crystal  symmetry  system  functional  remark  computed largest gap near E_F [eV]  total spin magnetic moment of the cell [Bohr magnetons]  maximum local spin moment [Bohr magnetons]
Mg₃Nb₆O₁₁ (magnesium niobium oxide)  No. 164  copper-for-magnesium substitution (4-fold site), 1 in 6  DD-RSH-CAM  doubtful  1.097  0.500  0.045